Simulation summary

formula; symmetry; case; method; remark; result
hydroxylated α-Al2O3(1-102) surface with 4.1 terminal and 4.1 bridging OH groups per nm²; -; C atom (bonded to 2 C and N) of intact adsorbed aniline, coverage = 0.82/nm2; r2SCAN ΔSCF on r2SCAN+rVV10 geometries; not checked against measurements; "ΔBE(C 1s) vs. C bonded to N and 2 C in C6H5NH2(g) -0.46 eV; initial-state part of the C 1s shift (relative to C bonded to N and 2 C in gaseous aniline) 0.57 eV; final-state (screening) part of the C 1s shift (relative to C bonded to N and 2 C in gaseous aniline) -1.03 eV"
amorphous In-Zn mixed oxide with a molar In-to-Zn ratio of 1:1; -; O atom (bonded to 3 In and 1 Zn at 1.89 to 2.48 Å), quenched, defect-free, sample ID 7; r2SCAN with semicore states; "such values missed their lab check; a learned potential made the glass"; ¹⁷O QCC (C_Q) 2.82 MHz
bare GaP(110); -; "reaction NH3(g) → NH2* + H* (dissociative adsorption; NH2 goes to the Ga atom and H to the P atom) at two bonded surface atoms (bare Ga and bare P), 1.25 nm² surface cell"; RPBE//r2SCAN+rVV10; not checked against measurements; "E(pre-reaction complex) − E(surface) − E(gas-phase reactant) -0.83 eV; final-state energy referenced to the separated reactants 0.03 eV"
monoclinic ZrO2; P21/c; Cl on O's site next to Nb on Zr's site, charge -1, spin 1/2, on the O site with 3 Zr at a mean 2.09 Å, about C1 symmetry, nucleus: Nb with 6 O at 2.12 to 2.34 Å and 1 Cl at 2.39 Å, part of the defect and with the most spin; HSE06; -; "net spin within the atom's Voronoi cell 0.852 electrons; s-projected spin magnetization within the atom's PAW sphere 0.005 electrons; p-orbital spin population in the atom's PAW sphere 0.008 electrons; d-projected spin magnetization within the atom's PAW sphere 0.807 electrons"